Calculated properties

formula & symmetry & case & theory & a-axis lattice constant [Å] & lattice constant c [Å] & ⟨d⟩ from the doped site to its 12 NNs [Å] & volume change per atom [%] \\
\hline
Zn4Cu4Au & I4/mmm, No. 139 & In_{Zn} defect, 1/12 substitution & DFT-r2SCAN & 7.942 & 3.834 & 2.735 & 2.376 \\